At the DFT-HSE06 level, the neutral S vacancy (VS) (site 3 of 3) in Mo2S3Te in Pmc21 (24-site supercell) shows a theoretical largest eigenvalue gap in the neighborhood of the Fermi level of 0.622 eV and a theoretical highest occupied to lowest unoccupied eigenvalue gap of 0.622 eV.